Calculations on In₃MoO₆ (P1) with spin-polarised G0W0@HSE06 yield a margin from the conduction edge up to the lowest empty d level by G0W0 from HSE06 of 2.90 eV.
Calculations on HgMgNi₂O₄ (P3̄m1) (start: HSE06) with spin-polarised G0W0@HSE06 yield a margin from the conduction edge up to the lowest empty d level by G0W0 from HSE06 of 3.62 eV.
Calculations on KMoO2 (R-3m) (start: HSE06) with spin-polarised G0W0@HSE06 yield a margin from the conduction edge up to the lowest empty d level by G0W0 from HSE06 of 0.00 eV.
With spin-polarised G0W0@HSE06, we obtain for O₆Ta₂V (P4₂/mnm) (start: HSE06) a margin from the conduction edge up to the lowest empty d level by G0W0 from HSE06 of 0.00 eV.
With spin-polarised G0W0@HSE06, we obtain for CuO₃Sn (P1̄) (start: HSE06) a margin from the conduction edge up to the lowest empty d level by G0W0 from HSE06 of 0.61 eV.
With spin-polarised G0W0@HSE06, we obtain for Cu₂NiO₄ (C2/c) a margin from the conduction edge up to the lowest empty d level by G0W0 from HSE06 of 0.00 eV.
Calculations on FeO₂Zn (Fdd2) (start: HSE06) with spin-polarised G0W0@HSE06 yield a margin from the conduction edge up to the lowest empty d level by G0W0 from HSE06 of 2.98 eV.
Calculations on Mn₂MoO₆Ta (R3) (start: HSE06) with spin-polarised G0W0@HSE06 yield a margin from the conduction edge up to the lowest empty d level by G0W0 from HSE06 of 0.00 eV.